First-principles data

[DFT-HSE06] Ga substituting for As near the pseudomorphic In₀.₅Ga₀.₅As/InP(001) interface, 3.8 Å deep in In₀.₅Ga₀.₅As from interface 1, site coordinated by 2 Ga and 2 In (remark: one site in one model; one charge is only metastable; this method missed its lab check): position of the vertical -1 → -2 level above the top of the valence band of In₀.₅Ga₀.₅As = 0.99 eV, reorganization energy in the final charge state, q = -1 → -2 = 0.24 eV, position of the vertical -2 → -1 level above the top of the valence band of In₀.₅Ga₀.₅As = 0.53 eV, reorganization energy in the final charge state, q = -2 → -1 = 0.22 eV, configuration-coordinate difference ΔQ between the -1 and -2 charge states = 3.9 amu^½ Å
[HISS] orthorhombic Si₂N₂O (Cmc2₁), O(N) defect, M_tot = 1 μ_B at q = -2, M_tot = 0 μ_B at q = -3 (remark: one charge is never the lowest (negative U); this method missed its lab check): (2-/3-) charge transition level above the VBM = 6.64 eV, (2-/3-) charge transition level below the CBM = 0.79 eV
[DFT-r2SCAN] ordered Hf₀.₅Zr₀.₅O₂ (Pc), F(O)–Y(Hf) complex, -2 charge state, polar o-phase, Hf and Zr ordered on alternate (001) planes, O site with O–Zr = 2.04–2.16 Å (×2) and O–Hf = 2.13 Å (×1): mean Bader charge per atom for 2 O atoms lying 2.2 Å from the defect center = -1.36 e, mean Bader charge per atom for 2 O atoms lying 2.4 Å from the defect center = -1.34 e, Bader atomic charge at a single O site (distance to defect centre: 2.6 Å) = -1.32 e, Bader atomic charge at a single Zr site (distance to defect centre: 2.7 Å) = 2.66 e, Bader atomic charge at a single Zr site (distance to defect centre: 2.9 Å) = 2.20 e, mean Bader charge per atom for 2 O atoms lying 3.2 Å from the defect center = -1.35 e
[r2SCAN+rVV10] β-Si3N4(0001) with 6.0 NH2 and 6.0 NH per nm², C atom (in a molecule with no bond to the surface; bonded to 2 C and 2 Co) of intact adsorbed dicobalt hexacarbonyl tert-butylacetylene, coverage 0.67 per nm²: d_min(C–C) = 1.34 angstrom, maximum bond distance r_max(C–C) = 1.50 angstrom, internuclear distance of the carbon-cobalt bond = 1.97 angstrom, height relative to the topmost heavy atom of the surface before adsorption = 3.4 angstrom
[DFT-HSE06] Si dangling bond (backed by two N and one O) with the Si replaced by As, near the Si₂N₂O/Si(001) interface, at a depth of 3.4 Å in amorphous Si₂N₂O from interface 2 (remark: one site in one model): spin-only total magnetic moment of the supercell, charge state -1 = 1 μB, nearest-neighbor distance of the As atom, to N, charge state -1 = 1.866 angstrom, intrinsic atomic orbital charge, As atom, q = -1 = 0.71 e, maximum Hirshfeld spin moment on a single atom (As), charge state -1 = 0.60 μB
[rev-vdW-DF2] unmodified GaN (10-10) surface, ordered monolayer of the sulfonic acid C18H38O3S (R-SO3H → RSO3* + H*, R = octadecyl, H* on a surface anion), surface density 2.43 molecules per nm², 2 in each cell (remark: not checked against measurements): ΔE_rxn per molecule (vs uncoated surface + gas, negative if favourable) = -5.10 eV, energy change per unit area on reaction of the gas with the uncoated surface (negative if energy is released) = -12.4 eV/nm²
[rev-vdW-DF2] reaction Ni(EtCp)2* → Ni(EtCp)* + (EtCp)* on Ni/Si-terminated NiSi(010) (axes b < a < c) (remark: this method puts whole depositions too far uphill): reaction energy for separately adsorbed reactants and products = -2.55 eV
[r2SCAN with HSE06 band edges] HfO2 (P42/nmc), Er on Hf's site, in the growth that favours it most, with chemical potentials relative to the elements of -8.21 eV for Er and -9.07 eV for Hf (remark: the guest's 4f shell is frozen; not checked against measurements): formation energy at the VBM for charge state +1 = 0.01 eV, formation energy at the VBM for charge state 0 = 1.90 eV